Calculated properties

Q: What does ωB97X-D3(BJ) give for the protonolysis reaction Hf(CH3O)3(NH2)(g) + NH3(g) → Hf(CH3O)2(NH2)2(g) + CH3OH(g)?
A: The length of the new hafnium–nitrogen bond in the first reaction product is 2.06 Å, the Mayer bond order of the new Hf-N bond in the first product is 1.05, the Hirshfeld atomic charge of hafnium in product 1 is 0.82 e, the distance between the newly bonded H and O atoms in the second product is 0.96 Å and the Mayer bond order of the new H-O bond in the second product is 0.98.

Task: estimate the B3LYP-D4/C-PCM result for TS1 of aqueous Hf-N scission by HCl in the surface-oxidised Hf nitride cluster model HfF3-NH2 (3 further explicit waters, etchant at 1 mol/L, its parts already together, a path on which the metal first binds the new group; at this point: Hf-Cl forms).
Answer: Hf–N_LG distance (LG: leaving group) 2.340 Å, magnitude of the imaginary vibrational frequency 73 cm-1, hafnium–chlorine separation along the forming bond 3.084 Å and angle of the bond being formed to the leaving-group bond 142 deg

Task: estimate the ωB97X-D3(BJ) result for an intermediate of the gas-phase ligand exchange Hf(N(CH3)2)4 + AlH(CH3)2 → HfH(N(CH3)2)3 + Al(N(CH3)2)(CH3)2 (spin multiplicity 1, containing both the breaking and the forming bonds).
Answer: Hf–N separation for the bond that undergoes scission in the reaction 2.24 Å, Mayer bond order of the reaction's scissile Hf–N bond 0.57, Al–H separation for the bond that undergoes scission in the reaction 1.68 Å, Mayer bond order of the reaction's scissile Al–H bond 0.58, Hf–H separation for the bond created by the reaction 2.13 Å and Mayer bond order (MBO) of the Hf–H bond created during the reaction 0.37